DFT results

## TiMo5 in P4/mmm, +1% uniaxial strain along [100]
DFT-PBEsol results
remark: doubtful: the k-mesh, or the interpolation on it, may be too coarse
density of states within about 0.2 eV of the Fermi level: 0.551 states/eV per atom

## rhombohedral PdCo3 in R-3m, -2.25% equibiaxial strain in (0001), other strain components zero
rSCAN results
density of states within about 0.2 eV of the Fermi level: 0.895 states/eV per atom
mean Fermi velocity: 3.526 10⁵ m/s
spin polarisation near the Fermi level: -68.32 %
largest spin moment on one atom: 1.955 μB

## cubic perovskite CaMoO3 in Pm-3m, on the lattice of SrMoO3
DFT-PBEsol results
density of states within about 0.2 eV of the Fermi level: 0.363 states/eV per atom

## rhombohedral Si2CN in R-3m
DFT-PBE results
density of states within about 0.2 eV of the Fermi level: 0.154 states/eV per atom
mean Fermi velocity: 11.06 10⁵ m/s

## tetragonal Ni4AgZn5 in P4/mmm, -0.75% axial strain in the [110] direction
DFT-PBE results
density of states within about 0.2 eV of the Fermi level: 0.335 states/eV per atom
energy relative to the unstrained cell: 0.203 meV/atom
uniaxial stress, positive in tension: -0.743 GPa

## tetragonal Pr2CuO4 (praseodymium cuprate) in I4/mmm, -2% axial strain in the [100] direction
DFT-PBEsol results
remark: doubtful: the cells may be in different spin or electronic states, so their differences needn't come from the stated change
density of states within about 0.2 eV of the Fermi level: 1.756 states/eV per atom

## fcc nickel
revPBE results
density of states within about 0.2 eV of the Fermi level: 1.730 states/eV per atom
mean Fermi velocity: 2.791 10⁵ m/s
spin polarisation near the Fermi level: -79.91 %
largest spin moment on one atom: 0.673 μB
observed: ordered moment = 0.6 μB (fcc, for Ni, 0 K, neutron diffraction)

## orthorhombic NbV in Cmmm, sheared by +0.75% between the [100] and [001] axes
DFT (LDA) results
density of states within about 0.2 eV of the Fermi level: 1.597 states/eV per atom
mean Fermi velocity: 4.027 10⁵ m/s

## tetragonal TaWC2 in P4/mmm, +1.5% biaxial strain parallel to (001)
RPBE results
density of states within about 0.2 eV of the Fermi level: 0.407 states/eV per atom
mean Fermi velocity: 8.286 10⁵ m/s

## tetragonal Pb2CuZnO4 in P4/mmm
DFT-r2SCAN results
density of states within about 0.2 eV of the Fermi level: 0.102 states/eV per atom

## cubic Mn2HgCd in Fm-3m, +1.2% axial strain in the [111] direction
DFT-PBE results
density of states within about 0.2 eV of the Fermi level: 0.578 states/eV per atom
mean Fermi velocity: 4.124 10⁵ m/s
largest spin moment on one atom: 3.779 μB
energy relative to the unstrained cell: 1.077 meV/atom
uniaxial stress, positive in tension: 1.693 GPa

## Zr2Nb3C2N3 in I4mm, +1.5% biaxial strain in the (100) plane
RPBE results
density of states within about 0.2 eV of the Fermi level: 0.374 states/eV per atom

## monoclinic Ni3Sn3Sb in Cm, +1.5% equibiaxial strain in (100), other strain components zero
DFT-PBE results
density of states within about 0.2 eV of the Fermi level: 0.483 states/eV per atom
energy relative to the unstrained cell: 5.511 meV/atom
mean in-plane stress, positive in tension: 3.138 GPa

## hexagonal Sc6CoTe2 in P-62m, -1.5% axial strain in the [0001] direction
DFT-PBE results
density of states within about 0.2 eV of the Fermi level: 1.233 states/eV per atom

## rhombohedral Pb2Si3CGe4 in R3m
DFT-r2SCAN results
density of states within about 0.2 eV of the Fermi level: 0.208 states/eV per atom

## tetragonal Pb2HfRuO6 in I4mm
DFT-PBE results
density of states within about 0.2 eV of the Fermi level: 0.286 states/eV per atom
spin polarisation near the Fermi level: -94.02 %
largest spin moment on one atom: 1.042 μB

## rock-salt cadmium telluride, -2.25% axial strain in the [110] direction
DFT-PBEsol results
density of states within about 0.2 eV of the Fermi level: 0.427 states/eV per atom
mean Fermi velocity: 5.846 10⁵ m/s
energy relative to the unstrained cell: 2.153 meV/atom
uniaxial stress, positive in tension: -1.152 GPa

## Hf3NbAlSi3 in Pm
SCAN results
density of states within about 0.2 eV of the Fermi level: 0.230 states/eV per atom

## MgCu2-type lanthanum dialuminide
WC results
density of states within about 0.2 eV of the Fermi level: 0.640 states/eV per atom

## WTiO4 in Cmmm
DFT-PBEsol results
density of states within about 0.2 eV of the Fermi level: 0.611 states/eV per atom

## monoclinic HfZr2CrN4 in C2/m
DFT-PBEsol results
density of states within about 0.2 eV of the Fermi level: 0.323 states/eV per atom
spin polarisation near the Fermi level: -38.95 %
largest spin moment on one atom: 1.290 μB

## D022 tantalum trialuminide
DFT (LDA) results
density of states within about 0.2 eV of the Fermi level: 0.167 states/eV per atom
mean Fermi velocity: 3.561 10⁵ m/s

## hexagonal SiC (silicon carbide) in P-6m2
DFT (LDA) results
density of states within about 0.2 eV of the Fermi level: 0.288 states/eV per atom
mean Fermi velocity: 10.69 10⁵ m/s

## α-titanium in P63/mmc
WC results
density of states within about 0.2 eV of the Fermi level: 1.062 states/eV per atom
mean Fermi velocity: 2.775 10⁵ m/s
energy relative to the bcc structure: -96.55 meV/atom

## gallium-II in I-43d, -0.5% biaxial strain parallel to (111)
DFT-PBE results
density of states within about 0.2 eV of the Fermi level: 0.428 states/eV per atom
energy relative to the unstrained cell: 0.013 meV/atom
mean in-plane stress, positive in tension: -0.139 GPa

## orthorhombic Sb4S3Te3 in Immm, at 2 GPa
DFT (LDA) results
density of states within about 0.2 eV of the Fermi level: 0.576 states/eV per atom

## half-Heusler MgAuSn in F-43m, +1.2% axial strain in the [110] direction
PBE+D3+SOC results
density of states within about 0.2 eV of the Fermi level: 0.337 states/eV per atom
mean Fermi velocity: 9.360 10⁵ m/s

## hexagonal VMoN2 in P-6m2
RPBE results
density of states within about 0.2 eV of the Fermi level: 0.435 states/eV per atom
mean Fermi velocity: 3.458 10⁵ m/s

## rock-salt silver fluoride in Fm-3m, -2.4% axial strain in the [001] direction
optB88-vdW results
remark: doubtful
density of states within about 0.2 eV of the Fermi level: 0.138 states/eV per atom

## Cu3Au-type MnNi3, +2% axial strain in the [111] direction
DFT (LDA) results
density of states within about 0.2 eV of the Fermi level: 1.003 states/eV per atom
spin polarisation near the Fermi level: -11.74 %
largest spin moment on one atom: 3.467 μB
observed: unstrained MnNi3 (Cu3Au type, ordered, Pm-3m): ordered moment = 3.18 μB (for Mn, 298 K, neutron diffraction)

## rhombohedral Zr2MnCoSe2 in R3m
optB86b-vdW results
remark: doubtful
density of states within about 0.2 eV of the Fermi level: 0.064 states/eV per atom

## hexagonal Ag2CuSn in P-6m2
MS2 results
remark: doubtful
density of states within about 0.2 eV of the Fermi level: 0.339 states/eV per atom